DFT results

LAK + Boltzmann transport with a constant relaxation time gives yttrium indium carbide (Y3InC) in Pm-3m (r2SCAN-relaxed structure) (remark: the same calculation in r2SCAN missed its lab check on Hall coefficients for a constant mean free path; its Fermi surface is small, so slight doping could change this greatly) an ordinary RH at 295 K (low-field limit, negative if electron-like) of -186 ×10⁻¹⁰ m³/C.
PBEsol + Boltzmann transport with a constant relaxation time predicts that Pd5InAs in P4/mmm (r2SCAN structure) (remark: the same calculation in r2SCAN missed its lab check on Hall coefficients for a constant mean free path; a component's sign depends on the scattering that is assumed) has a low-field ordinary Hall constant at 295 K for a field applied along the a direction (positive if hole-like) of 2.61 ×10⁻¹⁰ m³/C, a low-field ordinary Hall coeff. (295 K, B ∥ c, n-type negative) of 3.89 ×10⁻¹⁰ m³/C and an orientationally averaged weak-field ordinary Hall coefficient at 295 K of 3.04 ×10⁻¹⁰ m³/C.